BLYP gives monoclinic Na4Mg4SbP3 [Cm] (remark: doubtful: it includes the strain energy of another functional's geometry) an enthalpy of mixing ΔH_mix from the P63mc end members NaMgP and NaMgSb of 22.26 meV per atom.